Computed values

crystal	system	method	remark	result
product complex for the gas-phase silylation reaction WBr₅ + Si₂H₆ → W(SiH₃)Br₄ + SiH₃Br	doublet	PW6B95-D3(BJ)//ωB97X-D3(BJ)	not checked against measurements; strong spin-orbit coupling is left out	enthalpy change from the free reactants at 298 K -46.1 kJ/mol
F-covered Nb(110) (0.8 F atoms per nm² on the terrace)	etch step *NbF2 + *F → NbF3(g) (the Nb is an adatom, and takes F from the terrace), surface area of 1.23 nm² per cell	RPBE//r2SCAN+rVV10	not checked against measurements; the open-shell product is less sure	effective activation energy E<sub>a</sub>,eff (largest uphill climb from any state to a later one, desorption included) 2.91 eV
an isolated pair of neutral N and Au atoms	lowest electronic state found, head-on collision, by centre-of-mass energy	scalar-relativistic CCSD(T)	not checked against measurements	minimum interatomic separation R<sub>min</sub> in a collision at 1 eV 1.517 Å; minimum interatomic separation R<sub>min</sub> in a collision at 3 eV 1.438 Å; minimum interatomic separation R<sub>min</sub> in a collision at 10 eV 1.290 Å; minimum interatomic separation R<sub>min</sub> in a collision at 30 eV 1.108 Å; minimum interatomic separation R<sub>min</sub> in a collision at 100 eV 0.880 Å; minimum interatomic separation R<sub>min</sub> in a collision at 300 eV 0.678 Å
the reaction Co(CH2CHCH2)(CO)2* → Co(CH2CHCH2)(CO)* + CO* on Co(0001)	-	optB88-vdW//rev-vdW-DF2	this method puts whole depositions too far uphill	reaction energy relative to isolated adsorbed species, without coadsorbate interactions 0.01 eV
the gas-phase ligand exchange TaF5 + BH3 → TaHF4 + BH2F	-	ωB97M-V//ωB97X-D3(BJ)	not checked against measurements	enthalpy of reaction at 298 K 20.4 kJ/mol; ΔG of reaction at 100 °C and 1 bar 11.2 kJ/mol; ΔG of reaction at 200 °C and 1 bar 8.8 kJ/mol; ΔG of reaction at 300 °C and 1 bar 6.5 kJ/mol; ΔG of reaction at 400 °C and 1 bar 4.2 kJ/mol
wz-Al<sub>0.75</sub>Sc<sub>0.25</sub>N with Hf and compensating vacancies on 6.25% and 2.08% of the cation lattice sites, respectively	film orientation (0001), -3% biaxial strain, Al<sub>32</sub>Sc<sub>12</sub>Hf<sub>3</sub>N<sub>48</sub> simulation cell, one quasi-random structure	DFT (LDA)	not checked against measurements	open-circuit longitudinal sound velocity along the c axis 8.33 km s⁻¹
the gas-phase reaction Al(OEt)3 + NH3 → Al(NH2)(OEt)2 + EtOH	-	r2SCAN-D4//PBE0-D3(BJ)	not checked against measurements; the saddle lies below the separated products; the reactants first form a complex; the barrier from the reactants' complex may be much higher	ΔH‡ (298 K), one step, relative to separated reactants -46.7 kJ/mol
the reaction CH3N* → CH2N* + H* on Si-terminated CoSi2(111)	-	rev-vdW-DF2	-	d<sub>TS</sub>(C-H), breaking bond 1.58 Å; ν‡ (magnitude of the imaginary frequency, fixed slab) 969 1/cm; transition-state net Bader charge of the adsorbate -1.20 e; ZPE correction to E<sub>a</sub>,fwd -0.14 eV